First-principles data

Calculations on a self-trapped hole in Ga7AlAs8 [F-43m] with r²SCAN (remark: no self-trapped carrier was found) yield an energy gain of the trapped state over the delocalized state of 0.00 eV.
With HSE06, we obtain for N on Se's site next to a vacancy of Zn in zinc-blende ZnSe [F-43m] (remark: the host may rearrange around N_Se–v_Zn(+1); N_Se–v_Zn can rearrange into a lower defect; the host may rearrange around v_Zn(+1)) a complex binding energy (N_Se (q = -1) + Vac_Zn (q = +1) + h⁺ ⇌ (N_Se-Vac_Zn) (q = +1), positive = bound) of 1.59 eV.